r2SCAN run on YAuGa (space group P6₃/mmc) finished: states at the Fermi level = 0.40 per eV per atom
r2SCAN run on Cu2HgSnS4 (space group I-42m) finished: states at the Fermi level = 0.003 per eV per atom
r2SCAN run on Cu₆SnGe (space group P6̄m2) finished: states at the Fermi level = 0.25 per eV per atom
r2SCAN run on Ca2CuZn (space group Amm2) finished: states at the Fermi level = 0.62 per eV per atom
r2SCAN run on CaMnCoGe₂ (space group I4̄m2) finished: states at the Fermi level = 0.32 per eV per atom
r2SCAN run on LuCd₃ (space group Cmcm) finished: states at the Fermi level = 0.38 per eV per atom
r2SCAN run on Mn₂Ni₉In (space group P4/mmm) finished: states at the Fermi level = 0.54 per eV per atom
r2SCAN run on LuNiGe₂ (space group Immm) finished: states at the Fermi level = 0.34 per eV per atom
r2SCAN run on VFeIrGa (space group F4̄3m) finished: states at the Fermi level = 0.37 per eV per atom
r2SCAN run on TiTcRhSn (space group F4̄3m) finished: states at the Fermi level = 0.027 per eV per atom
r2SCAN run on Mg₅Zn₁₂Ga₂ (space group C2/m) finished: states at the Fermi level = 0.27 per eV per atom
r2SCAN run on SrMg₂PtSn (space group I4mm) finished: states at the Fermi level = 0.52 per eV per atom
r2SCAN+rVV10 run on La₆SbP₂Te₃ (space group C2/m) finished: states at the Fermi level = 0.39 per eV per atom
r2SCAN+rVV10 run on BaLaIr (space group P3̄m1) finished: states at the Fermi level = 0.63 per eV per atom
r2SCAN run on NdCu₂In (space group Fm3̄m) finished: states at the Fermi level = 0.32 per eV per atom
r2SCAN+rVV10 run on Ca₂AgAuSb₂ (space group Pm) finished: states at the Fermi level = 0.010 per eV per atom
r2SCAN run on La₂Ag₄Al₅ (space group Fmmm) finished: states at the Fermi level = 0.35 per eV per atom
r2SCAN run on HfRuIr₂ (space group P4/mmm) finished: states at the Fermi level = 1.04 per eV per atom
r2SCAN run on SrCa₃Pd₈ (space group R3m) finished: states at the Fermi level = 0.51 per eV per atom
r2SCAN run on Cr2Pt6B (space group Fm-3m) finished: states at the Fermi level = 0.82 per eV per atom
r2SCAN run on Ni₃Pt₄Sb (space group I4/mmm) finished: states at the Fermi level = 0.90 per eV per atom
r2SCAN run on CaYZn₂ (space group Fm3̄m) finished: states at the Fermi level = 0.59 per eV per atom
r2SCAN run on InGa₄ (space group I4/mmm) finished: states at the Fermi level = 0.34 per eV per atom
r2SCAN run on Hf₄AuIn (space group P4/mmm) finished: states at the Fermi level = 0.55 per eV per atom